hybrid DFT (HSE06) predicts that a W substitutional on Hf complexed with a Sc substitutional on Hf in monoclinic hafnium oxide (charge -1, spin 1, about C1 symmetry, nucleus: O with 1 W at 1.99 Å, 1 Hf at 2.03 Å and 1 Sc at 2.17 Å, 1.99 Å from the atom with the most spin) has a principal ¹⁷O hyperfine value (smallest in size) of 1.09 MHz, a principal ¹⁷O hyperfine value (middle in size) of 4.37 MHz, a principal ¹⁷O hyperfine value (largest in size) of -5.43 MHz and a core-polarization part of the isotropic ¹⁷O hyperfine coupling of 1.64 MHz. hybrid DFT (HSE06) gives a Ti substitutional on Hf complexed with an Al substitutional on Zr in ordered Hf₀.₅Zr₀.₅O₂ (Pc) (polar orthorhombic phase, Hf and Zr in alternate (001) planes, charge -2, spin 1/2, about C1 symmetry, nucleus: O with 1 Ti at 2.11 Å, 2 Zr at 2.15 to 2.31 Å and 1 Hf at 2.18 Å, 2.11 Å from the atom with the most spin) a principal ¹⁷O hyperfine value (smallest in size) of -1.13 MHz, a principal ¹⁷O hyperfine value (middle in size) of 4.17 MHz, a principal ¹⁷O hyperfine value (largest in size) of 4.99 MHz and a core-polarization part of the isotropic ¹⁷O hyperfine coupling of 0.38 MHz. hybrid DFT (HSE06) gives an O vacancy complexed with a Ca substitutional on Ga in monoclinic gallium oxide (charge 0, spin 1/2, on the O site with 3 Ga at a mean 1.91 Å and the Ga site with 6 O at a mean 2.00 Å, about C1 symmetry, nucleus: O with 3 Ga at 1.86 to 1.92 Å, 3.5 Å from the atom with the most spin) (remark: this charge is never the stable one) a principal ¹⁷O hyperfine value (smallest in size) of -15.1 MHz, a principal ¹⁷O hyperfine value (middle in size) of -15.2 MHz, a principal ¹⁷O hyperfine value (largest in size) of -21.3 MHz and a core-polarization part of the isotropic ¹⁷O hyperfine coupling of 1.19 MHz. hybrid DFT (HSE06) predicts that Hf on Al's site next to N on O's site in α-Al2O3 (R-3c) (charge -1, spin 1/2, about C1 symmetry, nucleus: O with 4 Al at 1.85 to 1.98 Å, 3.36 Å from the atom with the most spin) has a principal ¹⁷O hyperfine value (smallest in size) of -10.8 MHz, a principal ¹⁷O hyperfine value (middle in size) of -10.9 MHz, a principal ¹⁷O hyperfine value (largest in size) of -14.5 MHz and a core-polarization part of the isotropic ¹⁷O hyperfine coupling of 0.53 MHz.